HISS gives vacant N site near the junction of Si4O5N2 with the (001) surface of Si (0.4 Å from interface 1 in a-Si4O5N2, coordinated by 3 Si) (remark: one site in one model; one charge is only metastable; the same calculation in HSE06 missed its lab check) a defect level (0/-1) above EV of silicon of 1.47 eV.